Calculated properties

optB88-vdW//rev-vdW-DF2 predicts that the CH2C(C)C(CH3)CO* + O* → CHC(C)C(CH3)CO* + OH* step on the (10-15) surface of Ru (remark: not checked against measurements) has a surface reaction energy ΔE, each adsorbate in its own cell of 0.54 eV. RPBE//rev-vdW-DF2 predicts that breakdown of CCO already adsorbed on molybdenum (321) into CO* and adsorbed C (remark: not checked against measurements) has a surface reaction energy ΔE, each adsorbate in its own cell of 0.00 eV.